Calculated properties

Crystal; Space group; Functional; r2SCAN high-frequency relative permittivity
monoclinic NaS₂Sb; C2/c; DFT (r2SCAN); 7.01
BNaO₈S₂; I4̄; DFT (r2SCAN); 2.40
calcite-type CCdO₃; -; DFT (r2SCAN); 3.11
Cs₂F₆Pt; P3̄m1; DFT (r2SCAN); 2.35
rhombohedral LaGaO3; R-3c; DFT (r2SCAN); 4.65
Al₆MgP₆Te; P6₃; DFT (r2SCAN); 7.25
K₂PtS₂; Immm; DFT (r2SCAN); 5.02
BaS₂Zn; P3₁21; DFT (r2SCAN); 4.79
elpasolite F₆KRb₂Sc; -; DFT (r2SCAN); 2.03
Br₃Mg₃Sb; Pm3̄m; DFT (r2SCAN); 5.17
AlAs₂K₂Na; Ibam; DFT (r2SCAN); 5.75
Cl₂InTl; P2₁/m; DFT (r2SCAN); 5.41
AuCsS₂; P2/c; DFT (r2SCAN); 4.19
IPSr₂; R3̄m; DFT (r2SCAN); 5.06
BaSrBiSbO6; F-43m; DFT (r2SCAN); 4.71
Cl₈NbSi; C2/m; DFT (r2SCAN); 3.25